Computed values

Q: What does DFT-r2SCAN give for Pd on the Pt site (Pd_{Pt}) (site 1 of 7) in Pt-Al compound Pt11Al5 (space group P2/m, no. 10) (1 in 22)?
A: The cell length a is 5.466 Å, the b-axis lattice constant is 3.915 Å, the c-axis lattice parameter is 10.94 Å, the average distance from the dopant site to its 12 nearest neighbors is 2.751 Å and the relative change in volume per atom is -0.085 %.

Q: What does r2SCAN+D3(BJ)-ATM give for the (100) surface plane of Pt7AlGe2 (platinum aluminum germanide) (space group I4/mmm, no. 139) (4.0 Å film)?
A: The density of electronic states g(E) within roughly 0.2 eV on either side of the Fermi level is 0.545 states/eV per atom.

Q: What does DFT-r2SCAN give for Sr2MnTeO6 (100) (space group I4/m, no. 87) (5.6 Å film) (remark: not the ground state)?
A: The electron affinity (EA) is 4.0 eV.

Task: estimate the DFT-PBEsol result for the (110) surface plane of Sr-Pd compound Sr2Pd3 (space group Cmce, no. 64) (7.2 Å film).
Answer: density of electronic states g(E) within roughly 0.2 eV on either side of the Fermi level 0.444 states/eV per atom

Q: What does DFT-PBEsol give for the Ta-Nb-Mo compound Ta3Nb3Mo2 (space group R-3m, no. 166)?
A: The incompressibility is 214 GPa.

Task: estimate the DFT-r2SCAN result for a neutral missing Ca atom (v_{Ca}) in Ca2Zn4Ga3Si (calcium zinc gallium silicide) (space group P-4m2, no. 115) (30-atom cell) (remark: doubtful).
Answer: density of electronic states g(E) within roughly 0.4 eV on either side of the Fermi level 0.323 states/eV per atom

Q: What does PBEsol0 give for Ge on the vanadium site (Ge_{V}) in MgCo2V2O8 (magnesium cobalt vanadium oxide) (space group C2/m, no. 12) (1 in 4)?
A: The calculated largest spacing between adjacent energy levels near the Fermi level is 1.391 eV, the calculated electronic gap between occupied and empty levels is 0.000 eV, the cell spin magnetic moment is 13 μ_B and the largest local magnetic moment (spin contribution) is 2.890 μ_B.

Q: What does TASK give for a (11-20) film of MgHfAs2 (about 8 Å thick (on the ordered crystal's own axes), with P for the outermost As)?
A: The electron affinity (EA) is 3.6 eV.